half-Heusler ScRhTe, +2.25% equibiaxial strain in (001)
functional: TPSSh
theoretical smallest direct gap: 0.754 eV
energy relative to the unstrained cell: 10.82 meV/atom
mean in-plane stress, positive in tension: 3.972 GPa

ordered Ba0.5Ca0.5AgP (P-3m1)
functional: r²SCAN-L
theoretical smallest direct gap: 0.616 eV

Be1 Hg1 Mg2 Se4 (R3m), constrained to the BeHgMg2S4 lattice
functional: sX-LDA
theoretical smallest direct gap: 1.875 eV

As1 Ca2 Mg1 Sb1 (Cmc21)
functional: LDA
theoretical smallest direct gap: 1.175 eV